Calculated properties

Formula & Symmetry & System & Method & Remark & Result \\
\hline
interstitial In near the a-SiO2/a-InGaZnO4 interface (model 2) & - & on the a-SiO2 side, 3.7 Å from interface 2, bonds to O: 4 at charge +3, 1 at charge +1 & HSE06 & one site in one model; this method missed its lab check & A_iso(115In) of the atom with the highest spin population, q = +2 12059.3 MHz \\
wurtzite GaN & P63mc & Mn on Ga's site next to interstitial F, charge +2, spin 1/2, about Cs symmetry, nucleus: Ga with 4 N at 1.93 to 1.99 Å, 3.19 Å from the atom with the most spin, mean of 2 alike & PBEsol on HSE06 geometries & may be spin-contaminated & Voronoi spin population of the atom 0.009 electrons \\
Ga-doped Zn2SnO4 (P4122), 6.25% Ga_Zn, 1.5×10²¹ cm⁻³ & - & periodic neutral impurity centers of point group 2, first coordination shell of 6 O, pristine r2SCAN lattice vectors, non-SOC calculation & HSE06 on r²SCAN geometries & not checked against measurements; another form is close in energy, and other methods may prefer it & Fermi level position above the CBM (pristine host, same electron density, compensating jellium) 1.439 eV \\
the reaction W(CH3)6(g) + 3/4 (CH3)3CNH2(g) → W(s) + 3 CH3CH2CH3(g) + 3/4 NH3(g) & - & - & CCSD(T) with measured sublimation enthalpies & - & ΔH_r at 298 K -5.44 eV \\
bare Si(100), with buckled dimers (p(2×2)) & - & reaction SiH2Cl2 → SiH2Cl* + Cl* (dissociative adsorption), 1.18 nm² cell & r²SCAN+rVV10 & this method missed its lab check on barriers; a barrierless path may exist & ΔE‡ relative to the adsorbed reactants 0.07 eV; energy of the activated complex with the isolated reactants taken as zero -0.40 eV; E_a (reverse) 1.95 eV; largest energy rise from any state to any later state along the reaction coordinate 0.07 eV \\
Si2H6 on IrSi(011) (axes b < a < c), Si termination, precovered with 8.9 Cl per nm² & - & surface cell area 1.57 nm² & r²SCAN+rVV10//rev-vdW-DF2 & the same calculation in rev-vdW-DF2 missed its lab check on clean surfaces; an adsorbed state may be short-lived; it may split as it lands; it binds differently on the clean surface & change in adsorption energy relative to the clean surface (positive = weaker binding) 0.23 eV \\
amorphous Ta2O5 surface with OH at an areal density of 4.7 nm⁻² & - & surface O atom (bonded to H and Ta, and to Ta of the adsorbate; level with the adsorbate-free surface's top heavy atom) beside the adsorbed product of the step O-Ta(NMe2)4* + H2O → O-Ta(NMe2)3(OH)* + HNMe2 (earlier: Ta(NMe2)5 binds at O-H and loses NMe2 as HNMe2), 0.79 nm⁻² coverage & r²SCAN+rVV10 & one small patch, and a learned potential made the glass; the surface is metastable, as it has a lower form; the product may have lower forms & bonded O–H distance 0.96 Å; bonded O–Ta distance 2.08 Å; d(O–Ta_ads) 2.27 Å \\
ordered Hf0.5Zr0.5O2 & P21 & point defect Pd_{Hf}, ordered phase of the alloy & r2SCAN & this charge state isn't settled & Bader charge of the Pd atom in charge state +2 1.47 e; Bader charge of the Pd atom in charge state -2 0.94 e \\
aqueous conversion of [Ti(C4H4O6)(H2O)4]⁺ (octahedral, doublet, ligand bound by 1 alcohol O and 1 carboxyl O, protonated at alcohol O and carboxyl O) to [Ti(C4H4O6)(H2O)5]⁺ (pentagonal bipyramidal, doublet, ligand bound by 1 alcohol O and 1 carboxyl O, protonated at alcohol O and carboxyl O) & - & balanced by liquid water; ligand, in any protonation state: L-tartrate & LC-ωPBE-D3(BJ)/SMD//B3LYP-D4 with no outer waters & not checked against measurements & standard ΔG at 25 °C 30.9 kJ mol⁻¹ \\
bare m-ZrO2(-111) surface & - & surface O atom (bonded to 2 Zr, and to C of the adsorbate; 0.1 Å above the adsorbate-free surface's top heavy atom) beside intact adsorbed CO2, 0.75 nm⁻² coverage & r²SCAN on r²SCAN+rVV10 geometries & - & atoms-in-molecules (AIM) charge on O in the ground state -1.27 e; final-state Bader charge of O, including the core-hole charge -0.75 e \\
gas-phase dissociation V(NtBu)Br3 → VBr3 + NtBu & - & - & ωB97M-V//ωB97X-D3(BJ) & not checked against measurements; the double hybrid and the other functionals disagree & BDE at 0 K 3.51 eV \\
Rh in place of one Pd atom 2.3 Å below the Pd(111) surface & - & - & r²SCAN+rVV10 on rescaled rev-vdW-DF2 geometries & the same calculation in rev-vdW-DF2 missed its lab check on pure metals & substitution energy of Rh for Pd relative to bulk Rh and bulk Pd 0.30 eV; energy of the impurity at this site relative to the same kind of site 4.5 Å deep (negative means more stable here) 0.01 eV \\
gaseous ZrCl4(NCMe) & - & name: (acetonitrile)tetrachlorozirconium & r²SCAN-D4//ωB97X-D3(BJ) & not checked against measurements & vertical detachment energy (VDE) of the structurally rearranged anion 3.33 eV \\
cubic AlSb & - & point defect Sr_{Al} & DD-RSH-CAM & this method missed its lab check on levels & zero-phonon line for electron capture in charge state 0 1.18 eV; reorganization energy for electron capture by the q = 0 defect 0.40 eV; mean phonon energy E_ph for capture of an electron by the 0 charge state 17 meV; classical barrier for electron capture by multiphonon emission at a center of charge 0 0.38 eV; luminescence peak if a centre of charge 0 captures an electron radiatively 0.78 eV; 300 K emission peak width (FWHM) for capture of a CBM electron by the 0 charge state 0.35 eV \\
hydrolytic cleavage of the silicon–oxygen bond of the SiO2 model compound Si(OSiH3)(OH)2-OSiH3 by H3O⁺ in aqueous acid & - & 1 further explicit water, etchant at 1 mol/L, associative path & r²SCAN-D4/SMD//B3LYP-D4 & this method missed its lab check; in ωB97M-V/SMD it lies below a neighboring minimum, so is no barrier from that side; with so few waters the separated reactants lie too high, so the etchant seems too reactive & activation free energy ΔG‡ from the isolated reactants to TS1 at 25 °C (H transfer with formation of the Si-O bond) 78.1 kJ mol⁻¹ \\
InGaZnO4 (amorphous) & - & Zn atom (bonded to 5 O; 3.39 Å from the defect) at an O vacancy (charge +2; the missing O was bonded to 1 In and 2 Zn; nearest metals Zn at 2.0 Å, In at 2.2 Å, Zn at 2.4 Å, Ga at 2.7 Å and Ga at 2.7 Å) & LAK on r²SCAN geometries & such values missed their lab check; a learned potential made the glass & electric quadrupole interaction constant C_Q(⁶⁷Zn) 20.2 MHz \\
orthorhombic ordered Mg0.5Zn0.5O & Pmc21 & point defect Bi_{Zn}, ordered phase of the alloy & r²SCAN with HSE06 band edges & a further charge may be stable; a charge may not be stable & most positive thermodynamically stable charge state 3 e \\
dissociation of adsorbed CH3CN into adsorbed CH2CN and H on Al/Co-terminated CoAl(110) with 14.3 preadsorbed Al atoms per nm² & - & surface cell area 0.91 nm² & optB88-vdW//rev-vdW-DF2 & the same calculation in rev-vdW-DF2 missed its lab check on clean surfaces' barriers & activation energy from the adsorbed reactant 0.96 eV; activation barrier for the back reaction starting from separately adsorbed products 1.36 eV; transition-state energy relative to the gas-phase reactant -0.48 eV; change in transition-state energy from the clean surface, with both energies relative to the gas 0.09 eV \\
neutral aqueous hydrolysis of TaO(OH)2–OTaO(OH)2 (a cluster mimicking Ta2O5) at the Ta–O bond & - & hydrolytic cleavage in neat water with 6 additional explicit waters & ωB97M-V/SMD//B3LYP-D4 & this method missed its lab check; includes the metal's uptake of water; the metal may hold too few waters; forms with a further bridge, which can be much lower, were left out & ΔG(separated reactants → reactant complex) at 25 °C -117.1 kJ mol⁻¹; ΔG_TS relative to the free reactants for Ta–O bond scission at 25 °C -49.2 kJ mol⁻¹; Gibbs free energy of the product complex relative to the separated reactants at 25 °C -76.7 kJ mol⁻¹ \\
reaction Ni(EtCp)2* → Ni(EtCp)* + (EtCp)* on Ni/Si-terminated NiSi(111) precovered with 1.3 (EtCp) per nm² & - & surface cell area 1.54 nm² & optB88-vdW//rev-vdW-DF2 & the same calculation in rev-vdW-DF2 missed its lab check on clean surfaces' barriers; any barrier to entering the layer is left out; DFT didn't follow the whole path & transition-state energy relative to the gas-phase reactant -0.93 eV \\
amorphous In-Ga-O with In:Ga = 1:2 & - & O atom (bonded to 3 In and 1 Ga; 2.97 Å from the defect) at interstitial H (charge -1; as a hydroxyl; nearest metals Ga at 2.3 Å, Ga at 2.5 Å, Ga at 2.5 Å, Ga at 2.6 Å and In at 3.0 Å) & r2SCAN & not checked against measurements; a learned potential made the glass; metals trap two of the electrons, and in HSE06 such forms are almost never as stable as charge +1; includes a lasting rearrangement of the glass; without the cell's charged background, about 0.2 eV higher per unit of positive charge; with the core hole its sign may differ & O 1s XPS binding energy shift (initial-state approximation) referenced to the mean of all O sites in the defect-free film 0.23 eV; O 1s BE shift (initial state only, same atom, defective minus pristine) 0.20 eV \\
amorphous In-Ga-Zn oxide (In:Ga:Zn = 3:2:1) & - & Ga atom (neighbours O at 1.84, 1.84 and 1.85 Å; H at 1.63 Å; nearest metal In at 3.04 Å; 1.63 Å from the defect) at an O vacancy holding one H (charge +1; as H on metal; the missing O was bonded to 1 In, 2 Ga and 1 Zn; nearest metals Ga at 1.9 Å, In at 2.4 Å, Zn at 2.5 Å, Ga at 2.6 Å and Ga at 3.5 Å) & HSE06 ΔSCF on r²SCAN geometries & not checked against measurements; a learned potential made the glass; without the cell's charged background, about 0.2 eV higher per unit of positive charge & Ga 2p core-level binding energy shift relative to the Ga average in the defect-free film 0.36 eV \\
sodium-doped Hf0.5Zr0.5O2 in the polar Pca2_1 phase, Na on 6.25% of cation sites with compensating V_O on 4.69% of O sites & - & zero pressure, one Hf15Zr15Na2O61 SQS & HSE06 & linear only in small fields & mean strain-clamped static permittivity, electronic plus ionic 26.3; low-frequency dielectric constant along [100], the long axis, at constant strain 21.4; ε_b at fixed strain (static) 23.7; clamped static relative permittivity along the polar axis c 33.9 \\
crystalline SnF4 & I4/mmm & etch reaction SnF4(s) + 4 Htfac(g) → Sn(tfac)4(g) + 4 HF(g) (tfac = trifluoroacetylacetonate) & rev-vdW-DF2//r²SCAN+rVV10 & only r2SCAN+rVV10 has a lab check's verdict & ΔE_overall per atom removed 1.71 eV \\
an extra Co atom in amorphous SiO2 with one OH group to six Si & - & charge +3, mean over cells' lowest sites & r2SCAN & this method missed its lab check; the glass is a bond-switching model; charge or spin leaves the guest in some cells & shortest interatomic distance from Co 1.82 Å \\
CH2CHC* → CHCHC* + H* on Si/Ti-terminated Ti5Si3(0001) & - & - & RPBE//rev-vdW-DF2 & the program warned about an electronic state & activation energy from the adsorbed reactant 0.87 eV \\
a Si dangling bond (backed by two Si and one O) near the interface of SiO2 on Si0.75Ge0.25(001) strained to Si & - & 0.7 Å into the Si0.75Ge0.25 from interface 2, total charge 0, reaction: Si• + H2 → Si-H + H & RPBE & one path at one site in one model; the same calculation in HSE06 missed its lab check & reaction energy ΔE_r with non-interacting reactants and non-interacting products 1.44 eV \\
Mg/Ta co-substituted anatase TiO2 with 2 Mg and 4 Ta on the Ti sublattice per 12 f.u. & - & lowest-energy configuration found, relaxed to zero stress, space group P-1, parent anatase axes with a ≤ b & r²SCAN+rVV10 & this method missed its lab check & soft-mode fraction of the ionic dielectric constant along c 0.17 \\
the reaction Ti(N(CH3)2)2Cl2(g) + 3 SiH3Cl(g) → TiSi2(s) + 2 CH3NCH2(g) + SiCl2(g) + 4 H2(g) + 3 HCl(g) & - & - & rev-vdW-DF2 & this method missed its lab check, putting depositions too far uphill & electronic energy change of the reaction, ΔE 6.16 eV; Gibbs reaction energy at 200 °C, all gases at 1 bar each 2.09 eV; Gibbs reaction energy at 300 °C, all gases at 1 bar each 1.36 eV; Gibbs reaction energy at 400 °C, all gases at 1 bar each 0.61 eV \\
amorphous In-Ga-O with In:Ga = 1:5 & - & O atom (bonded to 3 Ga; 2.68 Å from the defect) at an O vacancy (charge +2; the missing O was bonded to 3 Ga; nearest metals Ga at 1.8 Å, Ga at 1.9 Å, Ga at 3.3 Å, Ga at 3.5 Å and Ga at 3.6 Å) & HSE06 on r²SCAN geometries & such values missed their lab check; a learned potential made the glass; includes a lasting rearrangement of the glass & ¹⁷O quadrupolar coupling constant C_Q 6.37 MHz \\
adsorbed molybdenum cluster of 5 atoms on clean α-MoO3(010) & - & lowest-energy isomer identified, without surface reaction & r²SCAN+rVV10 & this method missed its lab check; an atom lies within the surface; includes a change of depth between the clusters; a larger cell may hold a lower, longer shape & energy cost of dividing into two surface-bound clusters with 3 and 2 atoms -0.98 eV \\
bulk MgF2 & P42/mnm & etch reaction MgF2(s) + 2 CH3SH(g) → Mg(SCH3)2(g) + 2 HF(g) & HSE06-D3(BJ)//r²SCAN+rVV10 & only r2SCAN+rVV10 has a lab check's verdict & ΔE_overall per atom removed 5.44 eV \\